Calculated properties

According to HSE06, Al(i) in Si (charge +2, spin 1/2, about Td symmetry, nucleus: Si with 4 Si at 2.35 to 2.36 Å, 4.85 Å from the atom with the most spin, mean of 4 alike) (remark: the isotropic part lacks core polarization) has an isotropic ²⁹Si hyperfine coupling a of -55.2 MHz and an axial ²⁹Si hyperfine coupling b (A∥ = a + 2b) of -6.44 MHz.